First-principles data

formula, case, functional, result
fifth intermediate in the aqueous cleavage of the Si-N bond of Si(NH2)2(OH)-NH2 (a cluster model of silicon nitride) by F⁻, "3 further explicit waters, etchant at 1 mol/L, associative path; at this point: adduct", ωB97M-V/SMD//B3LYP-D4, Wiberg bond index of the Si–N bond to the leaving group 0.31; intrinsic atomic orbital (IAO) charge on the Si center 1.78 e; IAO charge on the leaving N -0.78 e; Si-F Wiberg bond order (new bond) 0.47
third intermediate in the aqueous cleavage of the Si-N bond of Si(OSiH3)(NH2)2-NHSiH3 (a cluster model of silicon oxynitride) by two HF, "3 further explicit waters, etchant at 1 mol/L, its parts already together, associative path; at this point: adduct", ωB97M-V/SMD//B3LYP-D4, Wiberg bond index of the Si–N bond to the leaving group 0.67; intrinsic atomic orbital (IAO) charge on the Si center 1.80 e; IAO charge on the leaving N -1.20 e; Si-F Wiberg bond order (new bond) 0.50
first intermediate in the aqueous cleavage of the Si-N bond of Si(OH)2F-NHSiH3 (a cluster model of silicon nitride) by HO2⁻ (keeping its O-O bond), "3 further explicit waters, etchant at 1 mol/L, associative path; at this point: adduct", ωB97M-V/SMD//B3LYP-D4, Wiberg bond index of the Si–N bond to the leaving group 0.73; intrinsic atomic orbital (IAO) charge on the Si center 1.85 e; IAO charge on the leaving N -1.19 e
"fourth transition state for breaking the Si-N bond of Si(NHSiH3)F2-NHSiH3 by H2F3⁻ in water, with Si(NHSiH3)F2-NHSiH3 as a cluster model of silicon nitride", "3 further explicit waters, etchant at 1 mol/L, associative path; at this point: 2 H transfers", ωB97M-V/SMD//B3LYP-D4, Wiberg bond index of the Si–N bond to the leaving group 0.56; intrinsic atomic orbital (IAO) charge on the Si center 1.92 e; IAO charge on the leaving N -1.10 e
second transition state in the aqueous cleavage of the Si-N bond of Si(NH2)(OH)2-NH2 (a cluster model of silicon nitride) by HO2⁻ (keeping its O-O bond), "3 further explicit waters, etchant at 1 mol/L, associative path; at this point: 2 H transfers", ωB97M-V/SMD//B3LYP-D4, Wiberg bond index of the Si–N bond to the leaving group 0.55; intrinsic atomic orbital (IAO) charge on the Si center 1.78 e; IAO charge on the leaving N -0.91 e
Si(OH)3-NH2 (silicon nitride cluster model) + OH⁻ in water at the first intermediate of Si-N cleavage, "2 further explicit waters, etchant at 1 mol/L, associative path; at this point: adduct", ωB97M-V/SMD//B3LYP-D4, Wiberg bond index of the Si–N bond to the leaving group 0.69; intrinsic atomic orbital (IAO) charge on the Si center 1.83 e; IAO charge on the leaving N -1.02 e
intermediate IM2 in the attack of HF on SiF3-NHBH2 (a molecular model of SiBN) leading to Si–N cleavage in water, "3 further explicit waters, etchant at 1 mol/L, associative path; at this point: adduct", ωB97M-V/SMD//B3LYP-D4, Wiberg bond index of the Si–N bond to the leaving group 0.39; intrinsic atomic orbital (IAO) charge on the Si center 2.09 e; IAO charge on the leaving N -0.84 e
third transition state in the aqueous cleavage of the Si-N bond of Si(OSiH3)(NH2)2-NHSiH3 (a cluster model of silicon oxynitride) by water (helped by NH3), "3 further explicit waters, etchant at 1 mol/L, associative path; at this point: H transfer", ωB97M-V/SMD//B3LYP-D4, Wiberg bond index of the Si–N bond to the leaving group 0.75; intrinsic atomic orbital (IAO) charge on the Si center 1.74 e; IAO charge on the leaving N -1.17 e